Computed values

Ca5AsP7 (Cm)
functional: rev-vdW-DF2
remark: doubtful: it includes the strain energy of another functional's geometry
mixing enthalpy with respect to C2/m Ca₅P₈ and C2/m Ca₅As₈: -0.917 meV atom⁻¹

Ca₅As₅P₃ (No. 8)
functional: LAK
remark: doubtful: it includes the strain energy of another functional's geometry
mixing enthalpy with respect to C2/m Ca₅P₈ and C2/m Ca₅As₈: 2.492 meV atom⁻¹